Computed values

Compound, Symmetry, Theory, Debye temperature derived from elastic moduli [K]
Ta2GaC, R-3m, PET-MAD-S 1.6 (machine-learned potential), 307.9
Ag2AuCu, P4/mmm, GGA-PBEsol, 230.7